First-principles data

| Crystal | Space group | Case | Functional | Remark | Result |
|---|---|---|---|---|---|
| Ca2Y6Ga3Si | I4mm | - | r²SCAN+SOC | - | mean atomic volume 28 Å³/atom |
| tetragonal Sn2CaS3 | I4/mmm | - | r2SCAN | - | direction-averaged hole mass mh (harmonic mean) 0.088 mₑ; 50th-percentile optical transition energy 2.374 eV |
| tetragonal NiPt4Co | P4/mmm | - | HSE06 | - | electronic density of states near the Fermi level (within about 0.2 eV) 0.348 states/eV per atom; spin polarisation of the electronic states near the Fermi level -14.84 %; largest local magnetic moment (spin contribution) 2.447 μ_B |
| rhombohedral lead scandium niobate | R-3 | - | HSE06 | - | D_calc 8.110 g/cc; average nearest-neighbour interatomic distance 2.116 Å; a-axis lattice constant 5.745 Å; lattice parameter c 13.93 Å; average of the 3 shortest interatomic distances from the Pb site 2.578 Å |
| Tl2SnPbS3 | Cm | - | r2SCAN | - | calculated electronic band gap 0.5 eV |
| Cu2ScAlSe4 | I-42m | - | r2SCAN | - | frequency of the lowest Γ-point optical mode (negative values denote imaginary frequencies) 56.08 cm⁻¹; ⟨ε∞⟩ 7.528; orientationally averaged refractive index in the long-wavelength limit 2.744 |
| post-perovskite magnesium metagermanate | - | +1% biaxial strain in the (010) plane | vdW-DF-cx | - | E_strain 2.237 meV/atom; ⟨σ∥⟩ (tension positive) 4.239 GPa |
| monoclinic AlGa2B3N2P4 | Cm | +0.75% biaxial strain in the (001) plane | GLLB-SC | - | calculated electronic band gap 0.5 eV |
| tetragonal YLiS2 | I4_1/amd | -0.8% biaxial strain in the (001) plane | Hartree-Fock | - | calculated direct band gap 9.283 eV |
| rhombohedral TlKO2 | R3m | - | PET-OMAD-S (machine-learned potential) | - | mean atomic volume 16 Å³/atom |
| tetragonal Ga2Mn2YC | P4/mmm | - | PBEsol | - | C13 82.78 GPa; C33 224.8 GPa; C44 105.6 GPa; largest local magnetic moment (spin contribution) 0.884 μ_B; VRH Poisson's ratio 0.219; polycrystalline longitudinal elastic wave velocity vl 6.569 km/s |
| monoclinic ordered GeS0.5Se0.5Te | C2 | - | PBEsol | - | mean atomic volume 29 Å³/atom |
| In3Al2Sb2As3 | R3m | +1% uniaxial strain along [1-100] | r²SCAN+D3(BJ)-ATM | - | E_strain 0.657 meV/atom; uniaxial stress σ (positive in tension) 0.771 GPa |
| tetragonal ZnPdLaGe2 | I-4m2 | - | optB88-vdW | - | calculated electronic band gap 0.0 eV |
| NbPt2 | Immm | - | PET-MAD-S 1.6 (machine-learned potential) | without LO-TO splitting | highest optical phonon frequency at Γ 188 cm⁻¹ |
| rhombohedral ordered SnSe0.75Te0.25 | R-3m | - | PBEsol | - | heat of formation -0.4 eV per atom |
| tetragonal ordered Cd0.5Zn0.5S | I-42d | on the lattice of MgZnS2 | HSE12s | - | calculated direct band gap 2.923 eV |
| cubic ZnInF3 | Pm-3m | - | r2SCAN | - | mean atomic volume 14 Å³/atom |
| rutile-type iridium dioxide | - | -3% uniaxial strain along [001] | MS-B86bl | - | electronic density of states near the Fermi level (within about 0.2 eV) 0.492 states/eV per atom; E_strain 14.84 meV/atom; uniaxial stress σ (positive in tension) -14.06 GPa |
| BaRhSi3 | I4mm | - | HSE06 | without LO-TO splitting | highest optical phonon frequency at Γ 322 cm⁻¹ |
| tetragonal ZnCu2Pd2 | I4/mmm | - | HSE06 | - | heat of formation -0.4 eV per atom |
| tetragonal ZrSc4 | I4/m | - | LDA | - | heat of formation 0.0 eV per atom |
| rhombohedral SiSb2Se4 | R-3m | on the lattice of SiSb2Te4 | r²SCAN+rVV10 | - | average nearest-neighbour interatomic distance 2.841 Å; average distance from the Se site to the atoms in its nearest-neighbour shell 2.916 Å |
| tetragonal SnCuCa | P4/nmm | - | PBEsol | without LO-TO splitting | highest optical phonon frequency at Γ 198 cm⁻¹ |
| SrPdAs | Cmcm | - | PET-OMAD-S (machine-learned potential) | - | largest normal-mode wavenumber at the simulation cell's Brillouin-zone center 232.0 cm⁻¹ |
| tetragonal Li2YBa | P4/mmm | - | r²SCAN+SOC | - | calculated electronic band gap 0.0 eV |
| trigonal ordered AlP0.5As0.5 | P3m1 | - | DD-PBE0 | - | calculated direct band gap 2.603 eV |
| BiAlF6 | R-3 | - | r2SCAN | - | frequency of the lowest Γ-point optical mode (negative values denote imaginary frequencies) 122.8 cm⁻¹; ⟨ε∞⟩ 2.413; orientationally averaged refractive index in the long-wavelength limit 1.553; ne − no 0.006 |
| CdB2GeO6 | R-3 | - | r2SCAN | - | heat of formation -2.1 eV per atom |
| tetragonal ordered In0.6Al0.4N | I-4m2 | - | r2SCAN | - | frequency of the lowest Γ-point optical mode (negative values denote imaginary frequencies) 87.89 cm⁻¹; average κL at room temperature 58.17 W m-1 K-1; in-plane (⊥ c) lattice thermal conductivity at room temperature 71.38 W m-1 K-1; mean κ_lat of the monoisotopic crystal at room temperature 58.54 W m-1 K-1 |
| CaScCu2Pb2 | P-3m1 | - | r2SCAN | - | heat of formation -0.4 eV per atom |
| monoclinic ScY3S6 | Cm | - | rVV10 | - | heat of formation -2.1 eV per atom |